Simulation summary

HSE06 hybrid DFT predicts that Al3Zr3N (Fd-3m, no. 227) has a magnetization M of 0.00 μ_B/atom.

r2SCAN+U+rVV10 predicts that alpha-MnMoO4-type chromium vanadate has a magnetization M of 0.00 μ_B/atom.

r2SCAN meta-GGA gives ZrCuSiAs-type ZnLaAsO (P4/nmm, no. 129) a magnetization M of 0.00 μ_B/atom.

r2SCAN+rVV10 gives SnZnAg2SeS3 (Cm, no. 8) a magnetization M of 0.00 μ_B/atom.